DFT results

| Compound | System | Method | Remark | Energy relative to 0.625 perovskite SrTiO3 + 0.375 perovskite SrZrO3 [meV per formula unit] |
|---|---|---|---|---|
| 8-formula-unit SrTiO₃ perovskite supercell with 3 Zr substituted for Ti | single SQS, relaxed to zero stress | r2SCAN+rVV10 | not checked against measurements | 79.3 |